1. NbOsAs in F-43m, no. 216: HSE12 (remark: without LO-TO splitting) ω_max(Γ) 229 cm^-1
2. CaPbSSe in R3m, no. 160: PBEsol elastic Debye temperature θD 263.8 K
3. Mg2Si in Fm-3m, -3.6% uniaxial strain along [001]: r2SCANh calculated direct gap Eg,dir 2.792 eV [experiment: unstrained Mg2Si (antifluorite, Fm-3m): smallest direct gap = 2.27 eV (E0 transition at k = 0, tentative assignment, electroreflectance)]
4. Cu3Au-type Mn3Ge, +2% biaxial strain in the (001) plane: HSE06 (remark: doubtful) atomic volume 17.2 Å³ per atom